The Zn_Zr^× defect in cubic ZrZn3 (Pm-3m, no. 221) (32-atom cell, Zr-rich) was studied in MACE-MPA-0 (machine-learned potential), where its formation enthalpy equals 2.19 eV.
The (11-20) surface of In2O3 (R-3) (11.1 Å film) was studied in TM (remark: doubtful: it includes the strain energy of another functional's geometry), where its surface energy equals 1.37 J m-2.
Within PBEsol, triclinic InGa2BNP3 (P1, no. 1) is found to have a formation enthalpy of -0.21 eV per atom.
The (100) surface of PtGeTe (Pca21) (12.5 Å film) was studied in HSE03, where its theoretical VBM–CBM gap equals 0.00 eV.
The (010) surface of Cd5STe4 (Cm) (4.5 Å film) was studied in HSE06, where its theoretical VBM–CBM gap equals 2.80 eV.
Within SG4, the (101) surface of Y3CuZn2 (P4/mmm) (6.6 Å film) (remark: doubtful: it includes the strain energy of another functional's geometry) is found to have a surface energy of 1.39 J m-2.
Within PBEsol, the tetragonal Hg2ZnTe3(100) surface (I-4m2, no. 119) (9.0 Å film) is found to have an ionization energy of 4.92 eV.
Sn3Te2S2 (P-1) was studied in LDA, where its theoretical VBM–CBM gap equals 0.00 eV.
the tetragonal PbTe3(100) surface (P4/nmm, no. 129) (11.2 Å film) was studied in HSE06 (remark: doubtful: it includes the strain energy of another functional's geometry), where its surface energy equals 0.19 J m-2.
rhombohedral Cd4SnS4Se (R3m, no. 160) was studied in r2SCAN, where its cell length a equals 3.936 Å, its cell parameter along the c axis equals 48.29 Å, its mass per unit volume equals 5.963 g/cc, its mean nearest-neighbour distance equals 2.761 Å and its minimum interatomic distance equals 2.727 Å.
Within r²SCAN+rVV10, monoclinic SrMg3Cu (P21/m, no. 11) is found to have a near-Fermi-level density of states (DOS, window half-width ≈ 0.2 eV) of 0.494 states/eV per atom.
Within GFN1-xTB (tight binding), the Rh_Ti defect (site 1 of 2) in γ-Ti3O5 (C2/c, no. 15) (1 in 12) is found to have a near-Fermi-level density of states (DOS, window half-width ≈ 0.4 eV) of 1.106 states/eV per atom.
Within PET-MAD-S 1.6 (machine-learned potential), cubic MgNbRuAl (F-43m, no. 216) is found to have an average volume per atom of 15.5 Å^3/atom.
the monoclinic FeNb2O6(001) surface (C2/m, no. 12) (17.9 Å film) was studied in LDA+U, where its net magnetization equals 0.44 μ_B/atom.
Within LDA, Co substituting for Pt in TaMoRu3Pt3 (P-6m2) (1 in 9) (remark: doubtful: it includes the strain energy of another functional's geometry) is found to have a ΔE_sub of 0.50 eV.
The Sb_Se defect in triclinic Hf2TaS4Se2 (P-1, no. 2) (1 in 8) was studied in BEEF-vdW, where its near-Fermi-level density of states (DOS, window half-width ≈ 0.4 eV) equals 0.295 states/eV per atom.